Computed values

gaseous Rh(iPr-amd)(C2H4), name: (N,N'-diisopropylacetamidinato)(ethylene)rhodium by ωB97X-D3(BJ) -> Hirshfeld charge on Rh 0.27 e, Hirshfeld charge summed over the N,N'-diisopropylacetamidinato ligand -0.10 e, Hirshfeld charge on the C2H4 ligand -0.17 e